| crystal | symmetry | system | theory | remark | result |
|---|---|---|---|---|---|
| orthorhombic ScNbCo2Bi2 intermetallic | #31 | - | HSE06+SOC | - | undoped Seebeck coefficient α at 600 K (scattering rate ∝ DOS) 498 μV K⁻¹; undoped Seebeck coefficient α at 900 K (scattering rate ∝ DOS) 273 μV K⁻¹ |
| BeAl2S4 | I-42m | - | r2SCAN | - | rms displacement of Be along c at 298 K 0.094 Å; rms thermal displacement of Be atoms normal to the c axis at 298 K 0.100 Å; rms displacement of Al along c at 298 K 0.091 Å; rms thermal displacement of Al atoms normal to the c axis at 298 K 0.084 Å; rms displacement of S along c at 298 K 0.088 Å; rms thermal displacement of S atoms normal to the c axis at 298 K 0.089 Å |
| orthorhombic GaTaO4 (gallium tantalum oxide) | #30 | - | HSE06 | - | high-frequency dielectric constant 4.42; refractive index (RI) 2.10; birefringence 0.086; sub-gap reflectivity R 0.126; electronic polarizability αe 8.12 Å³ per formula unit |
| orthorhombic ZnAlON | #26 | - | r2SCAN | - | stiffness matrix element C44 77.2 GPa; stiffness matrix element C55 70.1 GPa; stiffness matrix element C66 67.8 GPa |
| Y4GaGe3 | Pmm2 | - | r2SCAN | - | ħω_p 3.5 eV; root-mean-square Fermi velocity 0.46 ×10⁶ m/s; logarithmic moment ωln of the Eliashberg function 17 meV; α²F(ω)/ω-weighted RMS phonon energy 18 meV; λ⟨(ħω)²⟩ 99 meV²; energy below which phonons contribute 50% of the EPC constant λ 17 meV |
| chalcopyrite Ga2AsP | I-42d | - | r2SCAN+SOC | - | undoped Seebeck coefficient α at 900 K (scattering rate ∝ DOS) -206 μV K⁻¹ |
| monoclinic CdC4N2H4Cl2 | #12 | holes | r2SCAN+SOC | - | maximum S²σ/τ at room temperature 14 ×10¹⁰ W/(m K² s); maximum S²σ/τ at 600 K 36 ×10¹⁰ W/(m K² s); maximum S²σ/τ at 900 K 48 ×10¹⁰ W/(m K² s) |
| monoclinic Ag2HgSnTeSe3 | #8 | - | r2SCAN+SOC | The undoped crystal's own electrons and holes change the coefficient by 10 μV/K or more up to 10¹⁹ per cm³ at 300 K, up to 10²⁰ at 600 K and up to 10²⁰ at 900 K, and the second set's often at heavier doping and lower temperature too. Those values, of which some even have their sign reversed, hang on the gap, and on giving electrons and holes the same relaxation time. r2SCAN can close a real gap. HSE06 gives these bands a gap of 0.23 eV | intrinsic conductivity per relaxation time σ/τ at room temperature along the least conductive axis 0.44 ×10¹⁸ per Ω m s; intrinsic conductivity per relaxation time σ/τ at 600 K along the least conductive axis 1.4 ×10¹⁸ per Ω m s; intrinsic conductivity per relaxation time σ/τ at 900 K along the least conductive axis 2.7 ×10¹⁸ per Ω m s |
| trigonal Nd2TeS2 | #164 | - | r2SCAN+rVV10 | - | maximum phonon frequency 310 cm⁻¹; maximum ωLO(Γ) 310 cm⁻¹; centroid of the phonon DOS 156 cm⁻¹; Debye temperature ΘD based on the mean phonon frequency ⟨ω⟩ 300 K; width of the widest forbidden frequency range between phonon bands 50 cm⁻¹; zero-point energy 29.1 meV per atom |
| cubic Ni2Zn3Si (nickel zinc silicide) | #227 | - | r2SCAN | - | mean on-site force constant Φii of Ni 162 N/m; mean on-site force constant Φii of Zn 83 N/m; mean on-site force constant Φii of Si 178 N/m |
| tetragonal CuMg2AlSe4 (copper magnesium aluminum selenide) | #121 | for T = 600 K | r2SCAN | - | lattice thermal conductivity along the a axis within a single 100 nm grain 1.7 W m⁻¹ K⁻¹; lattice thermal conductivity along the b axis within a single 100 nm grain 1.7 W m⁻¹ K⁻¹; lattice thermal conductivity along the c axis within a single 100 nm grain 1.6 W m⁻¹ K⁻¹ |
| monoclinic RbLiSO4 | #14 | - | HSE06 | - | high-frequency dielectric constant 2.18; refractive index (RI) 1.48; birefringence 0.004; sub-gap reflectivity R 0.037; electronic polarizability αe 7.08 Å³ per formula unit |
| LaGaO3 | Imma | holes | HSE06+SOC | - | Seebeck coefficient at room temperature and a carrier concentration of 1e+18 cm⁻³ 739 μV K⁻¹; Seebeck coefficient at room temperature and a carrier concentration of 1e+19 cm⁻³ 542 μV K⁻¹; Seebeck coefficient at room temperature and a carrier concentration of 1e+20 cm⁻³ 349 μV K⁻¹; Seebeck coefficient at room temperature and a carrier concentration of 1e+21 cm⁻³ 177 μV K⁻¹ |
| BaSrMgTeO6 | F-43m | - | r2SCAN | - | Eg (r2SCAN, 300 K) 2.42 eV |
| rhombohedral Li(O2)4 | #166 | - | r2SCAN+rVV10 | - | lattice vibrational free energy at 50 K 69 meV per atom; lattice vibrational free energy at 100 K 66 meV per atom; lattice vibrational free energy at 200 K 51 meV per atom; lattice vibrational free energy at 298 K 28 meV per atom; lattice vibrational free energy at 600 K -80 meV per atom; lattice vibrational free energy at 1000 K -277 meV per atom |
| rhombohedral SrPd4O8 (strontium palladium oxide) | #166 | - | r2SCAN | - | mean on-site force constant Φii of Sr 89 N/m; mean on-site force constant Φii of Pd 476 N/m; mean on-site force constant Φii of O 200 N/m |